| Crystal | Symmetry | Theory | Remark | Theoretical VBM–CBM gap [eV] | lab value |
|---|---|---|---|---|---|
| triclinic Ga2Fe3Si3 | P-1, triclinic | r²SCAN | - | 0.36 | - |
| CdS | Pmmn | HSE | - | 2.20 | CdS (hexagonal (greenockite)): band gap = 2.42 eV (direct) |
| In(SeO3)Cl | Pbca | HSE | - | 5.01 | - |
| trigonal AgCs3Te2O8 | P-3m1, trigonal | r²SCAN | - | 2.11 | - |
| Sc12MgNi6 | Im-3 | r²SCAN | - | 0.00 | - |
| tetragonal Ta2PbLi2O7 | I4/mmm, tetragonal | HSE | - | 3.51 | - |
| monoclinic PdHBr4 | C2/c, monoclinic | HSE | - | 0.25 | - |
| orthorhombic AgLi3Cl4 | Pmn21, orthorhombic | HSE | - | 5.20 | - |
| tetragonal GdKSe4 | P4/nbm, tetragonal | HSE | - | 1.31 | - |
| monoclinic Ba2Te3O8 | C2/c, monoclinic | HSE | - | 4.94 | - |
| orthorhombic Bi2AuPd2 | Immm, orthorhombic | r²SCAN | - | 0.00 | - |
| monoclinic AgBSe2 | Cc, monoclinic | HSE | - | 1.93 | - |
| C6H4BO2Cl | C2/c | HSE | - | 4.51 | - |
| monoclinic SnHg2Cl6 | C2/c, monoclinic | r2SCAN+rVV10 | - | 2.80 | - |
| monoclinic Li4SeO5 | C2/c, monoclinic | GW (G₀W₀@r2SCAN) | - | 6.28 | - |
| Cs2PbCdF6 | Fm-3m | HSE | - | 5.22 | - |
| monoclinic ZnNa2Ge2S6 | Cc, monoclinic | HSE | - | 3.49 | band gap = 3.25 eV |
| orthorhombic CuLaBaSeS2 | Cmcm, orthorhombic | HSE | - | 2.16 | - |
| rhombohedral MoTaMg2O6 | R3, rhombohedral | HSE | - | 3.11 | - |
| K2ZnPd2O6 | C2/m | HSE | - | 3.07 | - |
| monoclinic ErCeK2Se4 | P2/m, monoclinic | HSE | 4f levels left out | 2.78 | - |
| monoclinic MnZnF5 | P21/c, monoclinic | HSE | - | 3.90 | - |
| orthorhombic Sr3TeO4Br2 | Amm2, orthorhombic | HSE | - | 4.59 | - |
| monoclinic Sn4In2Sr3 | C2/m, monoclinic | HSE | - | 0.00 | - |